Computed values

H-covered Ge(110), reaction GeH3SiH3(g) + H* → GeH3* + SiH4(g) (exchange with a surface group; the molecule's Ge atom gives one of its own H atoms to the leaving group, and takes the surface's) at a surface Ge atom, 1.36 nm² cell by transition-state theory on r2SCAN+rVV10 (remark: not checked against measurements) → log10 of the rate of crossing the barrier in s⁻¹ (from the gas at 1 Torr, per free site, 300 °C) -8.4, log10 of the rate of crossing the barrier in s⁻¹ (from the gas at 1 Torr, per free site, 400 °C) -6.7, log10 of the rate of crossing the barrier in s⁻¹ (from the gas at 1 Torr, per free site, 500 °C) -5.4, log10 of the rate constant of crossing the barrier in s⁻¹ (from the adsorbed state, 300 °C) 0.4, log10 of the rate constant of crossing the barrier in s⁻¹ (from the adsorbed state, 400 °C) 2.2, log10 of the rate constant of crossing the barrier in s⁻¹ (from the adsorbed state, 500 °C) 3.6
β-Si3N4(0001) surface with 6.0 NH2/nm² and 6.0 NH/nm², reaction N-SiH2(SiH3)* + NH3 → N-SiH2(NH2)* + SiH4 (co-reactant's ligand exchange; following N-H* + Si3H8 → N-SiH2(SiH3)* + SiH4; the grafted Si is bonded to one NH of the surface), periodic cell with a 1.50 nm² cross section by transition-state theory on HSE06-D3(BJ)//r2SCAN+rVV10 with a ωB97M-V cluster correction (remark: r2SCAN+rVV10 missed its lab check on barriers) → log10 of the rate of crossing the barrier in s⁻¹ (from the gas at 1 Torr, per free site, 100 °C) -11.2, log10 of the rate of crossing the barrier in s⁻¹ (from the gas at 1 Torr, per free site, 200 °C) -8.7, log10 of the rate of crossing the barrier in s⁻¹ (from the gas at 1 Torr, per free site, 300 °C) -7.0, log10 of the rate of crossing the barrier in s⁻¹ (from the gas at 1 Torr, per free site, 400 °C) -5.8, log10 of the rate constant of crossing the barrier in s⁻¹ (from the adsorbed state, 100 °C) -4.5, log10 of the rate constant of crossing the barrier in s⁻¹ (from the adsorbed state, 200 °C) -1.1
dimerized silicon (100)-(2×1) with one Si–H bond per dimer atom, reaction Si-H* + TaF5 → Si-TaF4* + HF (ligand exchange on a hydrogen-ended surface), periodic cell with a 1.18 nm² cross section by transition-state theory on HSE06-D3(BJ)//r2SCAN+rVV10 with a ωB97M-V cluster correction (remark: not checked against measurements) → log10 of the rate of crossing the barrier in s⁻¹ (from the gas at 1 Torr, per free site, 100 °C) -15.6, log10 of the rate of crossing the barrier in s⁻¹ (from the gas at 1 Torr, per free site, 200 °C) -12.0, log10 of the rate of crossing the barrier in s⁻¹ (from the gas at 1 Torr, per free site, 300 °C) -9.6, log10 of the rate of crossing the barrier in s⁻¹ (from the gas at 1 Torr, per free site, 400 °C) -7.9, log10 of the rate constant of crossing the barrier in s⁻¹ (from the adsorbed state, 100 °C) -12.0, log10 of the rate constant of crossing the barrier in s⁻¹ (from the adsorbed state, 200 °C) -6.7
α-quartz SiO2(10-10) with 7.6 vicinal silanols per nm², reaction O-H* + Si2Cl6 → O-Si(SiCl3)Cl2* + HCl (first ligand exchange; SiCl3 = trichlorosilyl), periodic cell with a 1.31 nm² cross section by transition-state theory on r2SCAN+rVV10 (remark: this method missed its lab check on barriers) → log10 of the rate of crossing the barrier in s⁻¹ (from the gas at 1 Torr, per free site, 100 °C) -1.8, log10 of the rate of crossing the barrier in s⁻¹ (from the gas at 1 Torr, per free site, 200 °C) -1.6, log10 of the rate of crossing the barrier in s⁻¹ (from the gas at 1 Torr, per free site, 300 °C) -1.4, log10 of the rate of crossing the barrier in s⁻¹ (from the gas at 1 Torr, per free site, 400 °C) -1.3, log10 of the rate constant of crossing the barrier in s⁻¹ (from the adsorbed state, 100 °C) 3.4, log10 of the rate constant of crossing the barrier in s⁻¹ (from the adsorbed state, 200 °C) 5.1